DFT results

| Formula | Space group | System | Theory | Remark | Result | measured |
|---|---|---|---|---|---|---|
| ZrSSe | P-3m1 | - | PBE+D3(BJ) | doubtful | lattice constant c 11.77 Å | - |
| ScGaN2 | P4/mmm | -0.5% biaxial strain in the (100) plane | PBE | - | lattice constant c 4.421 Å; density 5.538 g/cm³; mean distance to the nearest neighbour 2.200 Å; shortest distance from N to its first shell of neighbours 2.200 Å; longest distance from N to its first shell of neighbours 2.210 Å; strain normal to the (100) plane 0.238 % | - |
| Zr5Al2C3 | R-3m | -1.5% uniaxial strain along [11-20] | r²SCAN | - | lattice constant c 51.96 Å; density 5.524 g/cm³; mean distance to the nearest neighbour 2.431 Å; shortest distance from Zr to its first shell of neighbours 2.245 Å; longest distance from Zr to its first shell of neighbours 2.393 Å; mean transverse strain 0.299 % | - |
| Hf5TiN6 | P4/mmm | -2% uniaxial strain along [100] | PBEsol | - | lattice constant c 13.42 Å; density 12.94 g/cm³; mean distance to the nearest neighbour 2.190 Å; shortest distance from Hf to its first shell of neighbours 2.144 Å; longest distance from Hf to its first shell of neighbours 2.292 Å; mean transverse strain 0.561 % | - |
| NaBa3N | P6_3/mmc | -1% biaxial strain in the (10-10) plane | PBEsol | - | lattice constant c 6.789 Å; density 3.639 g/cm³; mean distance to the nearest neighbour 2.985 Å; shortest distance from Ba to its first shell of neighbours 2.691 Å; longest distance from Ba to its first shell of neighbours 2.697 Å; strain normal to the (10-10) plane 0.794 % | unstrained NaBa3N (hexagonal antiperovskite, P63/mmc): a = 8.441, c = 6.982 Å |
| MgZnO2 | P3m1 | -1% biaxial strain in the (10-10) plane | r²SCAN | - | lattice constant c 14.50 Å; density 5.384 g/cm³; mean distance to the nearest neighbour 2.094 Å; shortest distance from Zn to its first shell of neighbours 2.112 Å; longest distance from Zn to its first shell of neighbours 2.150 Å; strain normal to the (10-10) plane 0.688 % | - |
| BaPd2CSe | P4mm | +2% biaxial strain in the (100) plane | PBEsol | - | lattice constant c 6.433 Å; density 7.617 g/cm³; mean distance to the nearest neighbour 2.462 Å; shortest distance from Ba to its first shell of neighbours 3.214 Å; longest distance from Ba to its first shell of neighbours 3.402 Å; strain normal to the (100) plane -1.851 % | - |
| ScGaMgO4 | R3m | +4.5% biaxial strain in the (10-10) plane | PBE | - | lattice constant c 26.47 Å; density 3.957 g/cm³; mean distance to the nearest neighbour 2.009 Å; shortest distance from O to its first shell of neighbours 1.915 Å; longest distance from O to its first shell of neighbours 2.236 Å; strain normal to the (10-10) plane -3.962 % | - |
| GeO2 | I-4m2 | +2% biaxial strain in the (100) plane | PBE | - | lattice constant c 5.221 Å; density 3.182 g/cm³; mean distance to the nearest neighbour 1.781 Å; shortest distance from O to its first shell of neighbours 1.778 Å; longest distance from O to its first shell of neighbours 1.787 Å; strain normal to the (100) plane -1.538 % | unstrained GeO2 (phase not stated): density = 4.28 g/cm³ |
| Ba2TiNbO6 | P4/mmm | -1% uniaxial strain along [100] | PBE | - | lattice constant c 8.187 Å; density 6.262 g/cm³; mean distance to the nearest neighbour 2.190 Å; shortest distance from Ti to its first shell of neighbours 2.022 Å; longest distance from Ti to its first shell of neighbours 2.055 Å; mean transverse strain 0.254 % | - |
| CsRbSn2Br6 | P4/mmm | +1% biaxial strain in the (100) plane | r²SCAN | - | lattice constant c 23.56 Å; density 3.851 g/cm³; mean distance to the nearest neighbour 3.157 Å; shortest distance from Br to its first shell of neighbours 2.907 Å; longest distance from Br to its first shell of neighbours 2.978 Å; strain normal to the (100) plane -0.284 % | - |
| HfNbN2 | P4/mmm | +1% uniaxial strain along [100] | PBEsol | - | lattice constant c 4.437 Å; density 11.36 g/cm³; mean distance to the nearest neighbour 2.218 Å; shortest distance from Hf to its first shell of neighbours 2.218 Å; longest distance from Hf to its first shell of neighbours 2.221 Å; mean transverse strain -0.350 % | - |